PBEsol run on Pb₄Fe₃O₈F (P4/mmm, #123), at 3 GPa finished: magnetic moment = 0.66 μ_B/atom
HLE17 run on TaWV₂Se₈ (Imm2, #44), spins ferromagnetic finished: magnetic moment = 0.17 μ_B/atom
LDA run on KNaMnH₆ (I-4m2, #119) finished: magnetic moment = 0.33 μ_B/atom
PBEsol run on K₂BaMnV₂O₈ (P-3m1, #164), +1% biaxial strain in the (11-20) plane finished: magnetic moment = 0.36 μ_B/atom